HSE06 predicts that MgZnSi2P4 (I-4) has a Young's modulus of 117.1 GPa, a modulus of elasticity in shear of 46 GPa, a bulk modulus of 86 GPa and a Ranganathan–Ostoja-Starzewski index of elastic anisotropy of 0.61.